Computed values

## potassium calcium cadmium telluride K2CaCd2Te4 (C2/m)
PBEsol results
remark: doubtful
mean electronic relative permittivity: 6.360
long-wavelength refractive index (mean over directions): 2.522

## zinc-blende magnesium selenide, biaxially strained by +1.2% in the (111) plane
r2SCAN+D3(BJ) results
mean electronic relative permittivity: 4.244
long-wavelength refractive index (mean over directions): 2.060
birefringence (extraordinary less ordinary index): -0.005
experiment: unstrained MgSe (halite type, Fm-3m): refractive index 2.48 (at 589 nm); unstrained MgSe (rock-salt, Fm-3m): electronic permittivity 5.95

## ScBi3As4O16 (P2)
r2SCAN results
mean electronic relative permittivity: 4.687
long-wavelength refractive index (mean over directions): 2.165

## CaGaAlSe2S2 (P21)
r2SCAN results
mean electronic relative permittivity: 5.010
long-wavelength refractive index (mean over directions): 2.238

## Na2MgSiTe4 (I-42m)
PBEsol results
remark: doubtful
mean electronic relative permittivity: 8.079
long-wavelength refractive index (mean over directions): 2.842

## Si2CN4 (Aea2), biaxially strained by -0.5% in the (001) plane
EV93 results
mean electronic relative permittivity: 3.399
long-wavelength refractive index (mean over directions): 1.843

## Rb3I2Cl (Cmcm)
PBEsol results
mean electronic relative permittivity: 2.746
long-wavelength refractive index (mean over directions): 1.657

## Mg6SO3Se2 (P1), at p = 6 GPa
r2SCAN+D3(BJ)-ATM results
mean electronic relative permittivity: 4.260
long-wavelength refractive index (mean over directions): 2.064

## chalcopyrite-type CuPN2
LDA+U results
mean electronic relative permittivity: 6.017
long-wavelength refractive index (mean over directions): 2.453
birefringence (extraordinary less ordinary index): -0.025

## LaMgAsO (P4/nmm)
PBEsol results
remark: doubtful
mean electronic relative permittivity: 8.498
long-wavelength refractive index (mean over directions): 2.915

## thallium barium tin telluride Tl2BaSn2Te4 (C2/m), uniaxially strained by +1.5% along [010]
r2SCAN results
remark: doubtful
mean electronic relative permittivity: 12.19
long-wavelength refractive index (mean over directions): 3.491

## CsRbTlInTe2 (Pm)
PBEsol results
remark: doubtful
mean electronic relative permittivity: 7.463
long-wavelength refractive index (mean over directions): 2.732